Computed values

formula	space group	method	excess of the least direct gap over the band gap in PBE-1/2 [eV]
CsLi$_3$Hg$_2$S$_4$	#119	PBE-1/2	0.00